DFT results

With r2SCAN, we obtain for K3SrF7 (No. 8) a net spin moment of 0.0 μB per atom.